{"formula": "trigonal SnGe₄Pb", "sg": "P3m1", "xc": "TPSS", "electronic density of states near the Fermi level (within about 0.2 eV) [states/eV per atom]": 0.121}
{"formula": "tetragonal PbCu₂BeSe₄", "sg": "I4̄2m", "case": "constrained to the BeCu₂GeSe₄ lattice", "xc": "WC", "electronic density of states near the Fermi level (within about 0.2 eV) [states/eV per atom]": 0.296}
{"formula": "trigonal Nb₃Se₂Te₄", "sg": "P3m1", "xc": "optB88-vdW", "electronic density of states near the Fermi level (within about 0.2 eV) [states/eV per atom]": 1.071}
{"formula": "orthorhombic NiIrTa", "sg": "Imm2", "xc": "PBEsol", "electronic density of states near the Fermi level (within about 0.2 eV) [states/eV per atom]": 0.662, "average band velocity magnitude at EF [10⁵ m/s]": 3.117, "G_VRH [GPa]": 87.96, "Hill Young's modulus EH [GPa]": 238.3, "direction-averaged Drude plasma frequency [eV]": 3.915, "bulk resistivity × MFP, directional mean [10⁻¹⁶ Ω m²]": 13.52}
{"formula": "2H-NbS2", "sg": "P63/mmc", "xc": "GFN1-xTB (tight binding)", "remark": "doubtful: it relaxed to a cell whose proportions differ from the given one's by over 8%", "electronic density of states near the Fermi level (within about 0.2 eV) [states/eV per atom]": 1.387}
{"formula": "cubic AlPd₂Mg", "sg": "Fm3̄m", "xc": "LDA", "electronic density of states near the Fermi level (within about 0.2 eV) [states/eV per atom]": 0.370, "G_VRH [GPa]": 43.68, "Hill Young's modulus EH [GPa]": 119.5, "C11 [GPa]": 172.8, "C12 [GPa]": 138.9, "C44 [GPa]": 80.66}
{"formula": "tetragonal PdTa", "sg": "P4/nmm", "xc": "PBEsol", "electronic density of states near the Fermi level (within about 0.2 eV) [states/eV per atom]": 0.559, "average band velocity magnitude at EF [10⁵ m/s]": 4.745, "G_VRH [GPa]": 70.45, "Hill Young's modulus EH [GPa]": 191.6, "C11 [GPa]": 273.4, "C12 [GPa]": 239.9}
{"formula": "rock-salt hafnium mononitride", "case": "[111] axis strained uniaxially by -0.8%", "xc": "LDA", "electronic density of states near the Fermi level (within about 0.2 eV) [states/eV per atom]": 0.285, "average band velocity magnitude at EF [10⁵ m/s]": 11.35, "ΔE vs. the undeformed cell [meV atom⁻¹]": 0.724, "stress along the uniaxial loading direction (positive for tension) [GPa]": -2.687}
{"formula": "cubic AgLi", "sg": "Fd3̄m", "xc": "rSCAN", "electronic density of states near the Fermi level (within about 0.2 eV) [states/eV per atom]": 0.315}
{"formula": "rhombohedral ZnGePAs", "sg": "R3m", "xc": "N12", "electronic density of states near the Fermi level (within about 0.2 eV) [states/eV per atom]": 0.054}
{"formula": "monoclinic In₃MgBa₂", "sg": "Cm", "case": "biaxially strained by +0.75% in the (001) plane", "xc": "HSE06", "electronic density of states near the Fermi level (within about 0.2 eV) [states/eV per atom]": 0.421, "ΔE vs. the undeformed cell [meV atom⁻¹]": 0.857, "half-trace of the in-plane stress tensor (compression negative) [GPa]": 0.521}
{"formula": "alpha′-Ag3In", "sg": "Pm-3m", "case": "-1% uniaxial strain along [111]", "xc": "AM05", "electronic density of states near the Fermi level (within about 0.2 eV) [states/eV per atom]": 0.294, "average band velocity magnitude at EF [10⁵ m/s]": 12.23}
{"formula": "tetragonal InPd₇", "sg": "I4/mmm", "xc": "LDA (VWN)", "electronic density of states near the Fermi level (within about 0.2 eV) [states/eV per atom]": 1.303}
{"formula": "cubic niobium trialuminide", "sg": "Pm3̄m", "xc": "WC", "electronic density of states near the Fermi level (within about 0.2 eV) [states/eV per atom]": 0.551, "average band velocity magnitude at EF [10⁵ m/s]": 5.306}
{"formula": "cubic PtFe₇", "sg": "Im3̄m", "xc": "HSE06", "electronic density of states near the Fermi level (within about 0.2 eV) [states/eV per atom]": 0.512, "near-EF spin polarization [%]": -56.47, "maximum local spin moment [Bohr magnetons]": 3.144}
{"formula": "trigonal Ga₂MoTa₃C₂", "sg": "P3m1", "xc": "HSE06", "electronic density of states near the Fermi level (within about 0.2 eV) [states/eV per atom]": 0.320}
{"formula": "tetragonal Rh₄ZrMg₂Ge", "sg": "P4/mmm", "xc": "PBEsol", "electronic density of states near the Fermi level (within about 0.2 eV) [states/eV per atom]": 0.270, "G_VRH [GPa]": 68.71, "Hill Young's modulus EH [GPa]": 182.1, "C11 [GPa]": 262.7, "C12 [GPa]": 107.4, "C13 [GPa]": 150.2}
{"formula": "trigonal Ga₂C", "sg": "P3̄m1", "case": "constrained to the Al₂C lattice", "xc": "WC", "electronic density of states near the Fermi level (within about 0.2 eV) [states/eV per atom]": 0.256, "average band velocity magnitude at EF [10⁵ m/s]": 7.016}
{"formula": "tetragonal Zn₄Rh₂La", "sg": "I4/mmm", "case": "constrained to the LaRh₂Cu₄ lattice", "xc": "r2SCAN", "electronic density of states near the Fermi level (within about 0.2 eV) [states/eV per atom]": 0.513}
{"formula": "Hf2Nb2Cu", "sg": "I4/mmm", "xc": "OFR2", "electronic density of states near the Fermi level (within about 0.2 eV) [states/eV per atom]": 0.949}
{"formula": "tetragonal PbZnCu₂Se₄", "sg": "I4̄", "case": "4 GPa", "xc": "optB88-vdW", "electronic density of states near the Fermi level (within about 0.2 eV) [states/eV per atom]": 0.245}
{"formula": "B19 PtTi", "case": "(001) biaxial strain, ε∥ = +2%, ε⊥ = 0", "xc": "r²SCAN+SOC", "electronic density of states near the Fermi level (within about 0.2 eV) [states/eV per atom]": 0.892, "average band velocity magnitude at EF [10⁵ m/s]": 3.344, "ΔE vs. the undeformed cell [meV atom⁻¹]": 18.34, "half-trace of the in-plane stress tensor (compression negative) [GPa]": 8.929}
{"formula": "cubic AlNiMoNb", "sg": "F4̄3m", "xc": "r2SCAN", "electronic density of states near the Fermi level (within about 0.2 eV) [states/eV per atom]": 0.460, "average band velocity magnitude at EF [10⁵ m/s]": 2.199}
{"formula": "tetragonal Sn₂Sr", "sg": "I4₁/amd", "xc": "PBEsol", "electronic density of states near the Fermi level (within about 0.2 eV) [states/eV per atom]": 0.455, "G_VRH [GPa]": 12.59, "Hill Young's modulus EH [GPa]": 34.01, "C11 [GPa]": 56.17, "C12 [GPa]": 23.61, "C13 [GPa]": 27.63}
{"formula": "tetragonal Al₂AgZr", "sg": "P4/mmm", "xc": "MS-PBEl", "electronic density of states near the Fermi level (within about 0.2 eV) [states/eV per atom]": 0.382, "average band velocity magnitude at EF [10⁵ m/s]": 5.944}
{"formula": "rhombohedral Au₄CaSb₂", "sg": "R3̄m", "xc": "r2SCAN", "electronic density of states near the Fermi level (within about 0.2 eV) [states/eV per atom]": 0.196}
{"formula": "tetragonal AuNi₂Pt₃", "sg": "P4/mmm", "case": "10 GPa", "xc": "r2SCAN", "electronic density of states near the Fermi level (within about 0.2 eV) [states/eV per atom]": 0.814, "near-EF spin polarization [%]": -57.73, "maximum local spin moment [Bohr magnetons]": 0.981}
{"formula": "orthorhombic Cu₃W", "sg": "Pmm2", "xc": "r²SCAN+D3(BJ)-ATM", "electronic density of states near the Fermi level (within about 0.2 eV) [states/eV per atom]": 0.525, "average band velocity magnitude at EF [10⁵ m/s]": 3.599}
{"formula": "orthorhombic ordered Ti₀.₂₅Hf₀.₇₅B", "sg": "Pmm2", "xc": "r²SCAN+SOC", "electronic density of states near the Fermi level (within about 0.2 eV) [states/eV per atom]": 0.489}
{"formula": "cubic AlCu₅", "sg": "F4̄3m", "xc": "LDA", "electronic density of states near the Fermi level (within about 0.2 eV) [states/eV per atom]": 0.430}
{"formula": "tetragonal Ru₂BaSb₂", "sg": "I4/mmm", "xc": "HSEsol", "electronic density of states near the Fermi level (within about 0.2 eV) [states/eV per atom]": 0.226}
{"formula": "cubic InAg₂Zr", "sg": "F4̄3m", "xc": "WC", "electronic density of states near the Fermi level (within about 0.2 eV) [states/eV per atom]": 0.499, "average band velocity magnitude at EF [10⁵ m/s]": 4.545}